{"formula": "ligand-exchange equilibrium [VO2(OH)2]⁻ + C6H6O2 ⇌ [VO(C6H4O2)(OH)2]⁻ + H2O in water", "case": "ligand, in any protonation state: catecholate", "xc": "ωB97M-V/SMD//B3LYP-D4 with 12 explicit outer waters", "remark": "not checked against measurements, and ωB97M-V/SMD's mean absolute error on binding constants is 2.5 log units", "log K at 25 °C": 0.1, "standard Gibbs free energy of reaction at 25 °C [kJ/mol]": -0.4}
{"formula": "aqueous-phase substitution reaction [VO(H3SiO4)(OH)(H2O)3]⁺ + H4SiO4 → [VO(H3SiO4)2(H2O)3]⁺ + H2O", "case": "ligand, in any protonation state: silicate", "xc": "PBE0-D3(BJ)/SMD//B3LYP-D4 with 12 explicit outer waters", "remark": "not checked against measurements, and ωB97M-V/SMD's mean absolute error on binding constants is 2.5 log units", "log K at 25 °C": 0.1}